Computed values

Nb4WCr3N4 (Amm2); DFT (PBEsol); density of states within about 0.4 eV of the Fermi level 0.375 states/eV per atom
Cu2MnI4 (Fmm2, #42); MACE-MPA-0+D3(BJ) (machine-learned potential); bulk modulus 23 GPa